Calculated properties

With WC, we obtain for Au-site Pt in NbAu2 [#191] (8.33% Pt) a density of states within about 0.4 eV of the Fermi energy of 0.332 states/eV per atom.
With DFT (PBEsol), we obtain for Ti3C2O [#12] a density of states within about 0.4 eV of the Fermi energy of 0.335 states/eV per atom.